First-principles data

gallium zinc oxide (amorphous, 1 Ga per 1 Zn), Ga atom (bonded to 4 O and 1 H; to 4 O without the defect; 1.76 Å from the defect) at interstitial H (charge -1; as H on metal; nearest metals Zn at 1.7 Å, Ga at 1.8 Å, Zn at 2.6 Å, Ga at 2.7 Å and Zn at 2.7 Å) by HSE06 on r2SCAN geometries (remark: such values missed their lab check; a learned potential made the glass; usually not the lowest form at this charge) => quadrupole coupling C_Q of ⁷¹Ga -20.2 MHz
amorphous Ga-Zn oxide (Ga:Zn = 5:1), Ga atom (bonded to 5 O at 1.84 to 2.06 Å), defect-free, quenched sample 5 by LAK on r2SCAN geometries (remark: such values missed their lab check; a learned potential made the glass) => quadrupole coupling C_Q of ⁷¹Ga 9.9 MHz
amorphous In-Ga-Zn-O (In:Ga:Zn = 2:3:1), Ga atom (bonded to 5 O at 1.81 to 2.06 Å), quenched sample no. 6, free of defects by r2SCAN with semicore states (remark: such values missed their lab check; a learned potential made the glass) => quadrupole coupling C_Q of ⁷¹Ga -39.3 MHz
amorphous In-Ga oxide (In:Ga = 1:2), Ga atom (bonded to 5 O; 3.29 Å from the defect) at an O vacancy holding one H (charge -1; as H on metal; the missing O was bonded to 1 In and 2 Ga; nearest metals Ga at 1.7 Å, Ga at 1.9 Å, In at 2.2 Å, In at 3.2 Å and Ga at 3.5 Å) by HSE06 on r2SCAN geometries (remark: such values missed their lab check; a learned potential made the glass; the structure isn't a minimum in HSE06; metals trap two of the electrons, and in HSE06 such forms are almost never as stable as charge +1) => quadrupole coupling C_Q of ⁷¹Ga 11.1 MHz
amorphous In-Ga-Zn-O (In:Ga:Zn = 1:4:1), Ga atom (with a share of the trapped electrons; neighbours O at 1.96, 1.96 and 1.96 Å; nearest metal In at 2.67 Å; 1.53 Å from the defect) at an O vacancy with one H 2.0 Å away (charge -1; as H on metal; the missing O was bonded to 1 In and 2 Ga; the metals nearest to the vacant site are Ga at 1.5 Å, In at 1.6 Å, Ga at 2.3 Å, Ga at 3.3 Å and Zn at 3.6 Å) by r²SCAN (remark: such values missed their lab check; a learned potential made the glass; metals trap two of the electrons, and in HSE06 such forms are almost never as stable as charge +1) => quadrupole coupling C_Q of ⁷¹Ga -16.9 MHz, field-gradient asymmetry η 0.31
amorphous Ga2O3, Ga atom (bonded to 5 O and 1 H; to 5 O without the defect; 2.02 Å from the defect) at interstitial H (charge -1; as H on metal; nearest metals Ga at 1.6 Å, Ga at 2.0 Å, Ga at 2.7 Å, Ga at 2.9 Å and Ga at 2.9 Å) by LAK on r2SCAN geometries (remark: such values missed their lab check; a learned potential made the glass; usually not the lowest form at this charge) => quadrupole coupling C_Q of ⁷¹Ga 15.9 MHz
indium gallium oxide (amorphous, 1 In per 5 Ga), Ga atom (bonded to 4 O at 1.78 to 1.87 Å), quenched sample no. 3, free of defects by r2SCAN with semicore states (remark: such values missed their lab check; a learned potential made the glass; the sign means little, as η is near 1) => quadrupole coupling C_Q of ⁷¹Ga 20.9 MHz
amorphous In-Ga-Zn oxide (In:Ga:Zn = 1:1:4), Ga atom (bonded to 4 O; 3.71 Å from the defect) at an O vacancy (charge 0; the missing O was bonded to 1 Ga and 2 Zn; nearest metals Ga at 1.5 Å, Zn at 1.7 Å, Zn at 2.2 Å, Zn at 3.1 Å and Zn at 3.2 Å) by HSE06 on r2SCAN geometries (remark: such values missed their lab check; a learned potential made the glass) => quadrupole coupling C_Q of ⁷¹Ga 15.2 MHz
gallium zinc oxide (amorphous, 2 Ga per 1 Zn), Ga atom (bonded to 5 O; 3.96 Å from the defect) at interstitial H (charge +1; as a hydroxyl; nearest metals Zn at 2.3 Å, Ga at 2.4 Å, Zn at 2.5 Å, Ga at 2.7 Å and Ga at 3.2 Å) by r²SCAN (remark: such values missed their lab check; a learned potential made the glass; includes a lasting rearrangement of the glass) => quadrupole coupling C_Q of ⁷¹Ga 10.8 MHz, field-gradient asymmetry η 0.49
amorphous In-Ga-Zn-O (In:Ga:Zn = 1:3:6), Ga atom (bonded to 4 O; 3.88 Å from the defect) at interstitial H (charge -1; as a hydroxyl; nearest metals Zn at 2.4 Å, Zn at 2.4 Å, Ga at 2.6 Å, In at 2.7 Å and Ga at 3.0 Å) by HSE06 on r2SCAN geometries (remark: such values missed their lab check; a learned potential made the glass; metals trap two of the electrons, and in HSE06 such forms are almost never as stable as charge +1; includes a lasting rearrangement of the glass) => quadrupole coupling C_Q of ⁷¹Ga 13.8 MHz
amorphous In-Ga-Zn oxide (In:Ga:Zn = 1:1:2), Ga atom (bonded to 4 O at 1.79 to 1.92 Å), defect-free, quenched sample 7 by r2SCAN with semicore states (remark: such values missed their lab check; a learned potential made the glass) => quadrupole coupling C_Q of ⁷¹Ga 29.2 MHz
amorphous In-Ga-Zn-O (In:Ga:Zn = 2:1:1), Ga atom (bonded to 5 O at 1.88 to 2.10 Å) (the higher in coupling of 2 such), quenched sample no. 8, free of defects by LAK on r2SCAN geometries (remark: such values missed their lab check; a learned potential made the glass) => quadrupole coupling C_Q of ⁷¹Ga -16.7 MHz
amorphous In-Ga-Zn-O (In:Ga:Zn = 1:3:2), Ga atom (bonded to 4 O; 3.98 Å from the defect) at interstitial H (charge -1; as a hydroxyl; nearest metals Zn at 2.7 Å, Ga at 2.7 Å, Ga at 2.9 Å, In at 2.9 Å and Ga at 3.2 Å) by r²SCAN (remark: such values missed their lab check; a learned potential made the glass; metals trap two of the electrons, and in HSE06 such forms are almost never as stable as charge +1) => quadrupole coupling C_Q of ⁷¹Ga -11.9 MHz, field-gradient asymmetry η 0.41
amorphous In-Ga-Zn oxide (In:Ga:Zn = 1:2:1), Ga atom (bonded to 5 O; 3.66 Å from the defect) at an O vacancy (charge 0; the missing O was bonded to 2 In, 1 Ga and 1 Zn; nearest metals Zn at 1.7 Å, In at 2.1 Å, In at 2.1 Å, Ga at 2.5 Å and In at 3.3 Å) by HSE06 on r2SCAN geometries (remark: such values missed their lab check; a learned potential made the glass; the sign means little, as η is near 1) => quadrupole coupling C_Q of ⁷¹Ga 13.8 MHz
amorphous In-Ga-Zn-O (In:Ga:Zn = 3:2:1), Ga atom (bonded to 4 O at 1.82 to 1.89 Å) (the higher in coupling of 2 such), quenched sample no. 5, free of defects by LAK on r2SCAN geometries (remark: such values missed their lab check; a learned potential made the glass; the sign means little, as η is near 1) => quadrupole coupling C_Q of ⁷¹Ga -10.7 MHz
indium gallium oxide (amorphous, 1 In per 1 Ga), Ga atom (bonded to 4 O; 2.45 Å from the defect) at interstitial H (charge +1; as a hydroxyl; nearest metals In at 2.4 Å, Ga at 2.4 Å, Ga at 2.5 Å, In at 2.6 Å and In at 3.8 Å) by r²SCAN (remark: such values missed their lab check; a learned potential made the glass) => quadrupole coupling C_Q of ⁷¹Ga 18.5 MHz, field-gradient asymmetry η 0.61
amorphous In-Ga-Zn-O (In:Ga:Zn = 10:1:1), Ga atom (bonded to 4 O; 3.79 Å from the defect) at an O vacancy with one H 2.5 Å away (charge -1; as H on metal; the missing O was bonded to 2 In and 1 Ga; the metals nearest to the vacant site are In at 1.4 Å, Ga at 1.6 Å, In at 2.2 Å, In at 3.2 Å and In at 3.5 Å) by LAK on r2SCAN geometries (remark: such values missed their lab check; a learned potential made the glass; metals trap two of the electrons, and in HSE06 such forms are almost never as stable as charge +1) => quadrupole coupling C_Q of ⁷¹Ga 20.0 MHz
amorphous InGaZnO4, Ga atom (bonded to 6 O; 3.90 Å from the defect) at an O vacancy with one H 2.6 Å away (charge -1; as H on metal; the missing O was bonded to 1 In, 1 Ga and 1 Zn; the metals nearest to the vacant site are In at 1.5 Å, Ga at 1.6 Å, Ga at 2.6 Å, Ga at 3.5 Å and Ga at 3.6 Å) by HSE06 on r2SCAN geometries (remark: such values missed their lab check; a learned potential made the glass; the structure isn't a minimum in HSE06; metals trap two of the electrons, and in HSE06 such forms are almost never as stable as charge +1) => quadrupole coupling C_Q of ⁷¹Ga 12.1 MHz
indium gallium oxide (amorphous, 2 In per 1 Ga), Ga atom (bonded to 5 O; 3.79 Å from the defect) at an O vacancy (charge 0; the missing O was bonded to 4 In; nearest metals In at 1.8 Å, In at 1.9 Å, In at 2.4 Å, In at 2.5 Å and Ga at 3.5 Å) by r²SCAN (remark: such values missed their lab check; a learned potential made the glass) => quadrupole coupling C_Q of ⁷¹Ga 15.8 MHz, field-gradient asymmetry η 0.25
indium gallium oxide (amorphous, 3 In per 1 Ga), Ga atom (bonded to 4 O; 3.61 Å from the defect) at an O vacancy (charge 0; the missing O was bonded to 3 In; nearest metals In at 1.6 Å, In at 1.8 Å, In at 2.3 Å, Ga at 3.6 Å and In at 3.8 Å) by LAK on r2SCAN geometries (remark: such values missed their lab check; a learned potential made the glass) => quadrupole coupling C_Q of ⁷¹Ga -9.4 MHz